Calculated properties

According to r2SCAN meta-GGA, La₄Pd intermetallic in I4/m, no. 87 has a free-carrier plasma frequency of 2.94 eV, a √⟨v_F²⟩ of 3.33 ×10⁵ m/s, an interconnect figure of merit ρλ of 20.0 ×10⁻¹⁶ Ω m², a minimum plasma frequency of 2.92 eV, a largest intraband plasma frequency of 2.94 eV and a product of bulk resistivity and mean free path (ρ_0λ) along the optimal axis of 19.5 ×10⁻¹⁶ Ω m².

According to r2SCAN meta-GGA, NiRhCu intermetallic in P2₁/m, no. 11 has a density of states at the Fermi level of 0.86 per eV per atom.

According to r2SCAN meta-GGA, VCr intermetallic in Imma, no. 74 has an electric field gradient (EFG) V_zz at vanadium nuclei of 0.37 ×10²¹ V/m², a V quadrupolar asymmetry parameter η_Q of 0.97, a size of the V NMR quadrupolar coupling C_Q of 0.468 MHz, a highest-frequency V NQR line of 0.090 MHz, an electric field gradient (EFG) V_zz at chromium nuclei of 0.42 ×10²¹ V/m² and a Cr quadrupolar asymmetry parameter η_Q of 0.60.

At the r2SCAN+rVV10 level, La₄BiTe₂Se in P2/m, no. 10 shows a nearest-neighbour bond length d(La–Se) of 3.09 Å, a nearest-neighbour bond length d(La–Te) of 3.20 Å and a nearest-neighbour bond length d(La–Bi) of 3.22 Å.

According to r2SCAN meta-GGA, full-Heusler Fe2NbAl in Fm-3m has an electron DOS effective mass of 0.80 m0, a CB effective density of states at 300 K of 1.8e+19 cm⁻³, an energy separation between the two lowest conduction bands of 0.03 eV, a hole eff. mass of 0.52 m0, a m_h* (DOS) of 1.7 m0 and an effective density of states at the valence band edge at 300 K of 5.6e+19 cm⁻³.

At the r2SCAN+rVV10 shifted to the HSE06 gap level, potassium niobium bromide (KNbBr₆) in C2/c, no. 15 shows a long-wavelength index of refraction of 2.24, an optical permittivity ε_opt of 5.00, an optical constant n at 589 nm of 2.61, a long-wavelength birefringence of 0.090, an optical birefringence at 589 nm of 0.225 and a direct absorption edge (α = 1 μm⁻¹) of 2.46 eV.

According to r2SCAN meta-GGA, HoPt intermetallic in Pnma, no. 62 has an absorption cross section per particle volume (C_abs/V) for a small sphere immersed in water, 400 to 700 nm of 16 μm²/μm³ and an absorption cross section per particle volume (C_abs/V) for a small sphere immersed in water, 700 to 1350 nm of 6.5 μm²/μm³.

According to r2SCAN shifted to the HSE06 gap, Cs₂Li₂GeO₄ in P1̄, no. 2 has an index of refraction at 31° to the b-axis for a wavelength of 589 nm of 1.73, an index of refraction at 589 nm along a principal axis tilted 46° from a of 1.74 and a n(589 nm) at 39° from c of 1.75.

According to r2SCAN meta-GGA, PdAuSn₂ intermetallic in P3̄m1, no. 164 has a DOS at E_F with SOC of 0.33 per eV per atom.

At the r2SCAN+rVV10 level, CsGdCuS3 in Cmcm shows a ΔE_f of -1.5 eV atom⁻¹.

According to r2SCAN+rVV10, scandium telluride (Sc₅Te₄) in I4/m, no. 87 (remark: elastically unstable) has an elastic modulus c11 of 51.3 GPa, an elastic modulus c12 of 55.5 GPa, an elastic modulus c13 of 28.7 GPa, an elastic modulus c33 of 90.4 GPa, an elastic modulus c44 of 22.5 GPa and an elastic modulus c66 of 16.7 GPa.

At the r2SCAN meta-GGA level, copper magnesium chromium sulfide (Cu₂MgCr₄S₈) in R3̄m, no. 166 shows an electron effective mass of 0.78 m0.

At the r2SCAN meta-GGA level, ZrAl2B28 in P1 shows a VB1–VB2 splitting of 0.44 eV.

According to r2SCAN+U, LaMnO3 in C2/c has a magnetization of 0.77 T and a Fermi-level spin polarization of 100 %.

According to r2SCAN meta-GGA, manganese nickel phosphide (Mn₂Ni₃P) in R3̄m, no. 166 has a ⟨V_Bader⟩(Mn) of 11.1 Å3, a ⟨V_Bader⟩(Ni) of 11.5 Å3 and a ⟨V_Bader⟩(P) of 13.9 Å3.

At the r2SCAN meta-GGA level, Cu₂Au₄Zn₅ intermetallic in P2/m, no. 10 shows a shear modulus of 37.1 GPa, a Young's modulus of elasticity of 101 GPa, a Poisson's ratio ν of 0.37, a mass density of 12.3 g/cc, a bulk modulus under hydrostatic loading of 124 GPa and an A^U of 0.14.